{"compound": "Ca₂Pd₆As₃", "space_group": "No. 157", "system": "neutral antisite Ca on the Pd sublattice (Ca_Pd) (10-fold site), supercell of 33 atoms", "method": "PBEsol", "N(E) within ~0.4 eV of E_F [states/eV per atom]": 0.367}
{"compound": "Ni₅Al", "space_group": "No. 189", "method": "HSE06", "calculated energy band gap [eV]": 0.0}
{"compound": "Ba2MgAs2", "space_group": "Ibam", "system": "C substituting for As, 1 in 12", "method": "HISS", "calculated max. energy gap near E_F [eV]": 1.419, "calculated E_LUMO − E_HOMO [eV]": 1.419, "total spin magnetic moment of the cell [μ_B]": 1}
{"compound": "AuSn₅P₄(110) surface", "space_group": "No. 139", "system": "11.1 Å thick", "method": "rev-vdW-DF2", "work function [eV]": 4.7}